Computed values

formula & symmetry & system & theory & remark & relaxation volume (charge 0) [Å³] & slope of the formation energy with tensile biaxial strain in the (001) plane (charge 0, minimum over orientations) [meV/%] & slope of the formation energy with tensile biaxial strain in the (001) plane (charge 0, maximum over orientations) [meV/%] & slope of the formation energy with tensile strain under uniaxial stress along [110] (charge 0, minimum over orientations) [meV/%] & slope of the formation energy with tensile strain under uniaxial stress along [110] (charge 0, maximum over orientations) [meV/%] \\
\hline
bixbyite In2O3 & Ia-3 & Sc on In's site, in its lowest form at each charge & r2SCAN meta-GGA & not checked against measurements & -2.8 & 26 & 33 & 9 & 13 \\